VSc2Tl3Se6 [C2/m]; r2SCAN+rVV10; principal component of the electric field gradient at the scandium site -0.25 ×10²¹ V/m²; (Vxx − Vyy)/Vzz at the Sc site 0.36; size of the Sc NMR quadrupolar coupling CQ 1.32 MHz; highest NQR transition frequency for Sc 0.279 MHz; principal component of the electric field gradient at the vanadium site -6.41 ×10²¹ V/m²; (Vxx − Vyy)/Vzz at the V site 0.08
Zr5ScP6 [C2/m]; r2SCAN; elastic constant C11 237 GPa; elastic constant C12 69.8 GPa; elastic constant C13 98.3 GPa; elastic constant C22 238 GPa; elastic constant C23 98.1 GPa; elastic constant C33 209 GPa
Li4U3NpS8 [R-3m]; r2SCAN; mean Bader charge on lithium atoms 0.91 e; mean Bader charge on uranium atoms 1.89 e; mean Bader charge on neptunium atoms 1.79 e; mean Bader charge on sulfur atoms -1.39 e
Zr5Si3 [I4/mcm]; r2SCAN; ε1 at 633 nm 5.0; imaginary relative permittivity (2nk) at 633 nm 17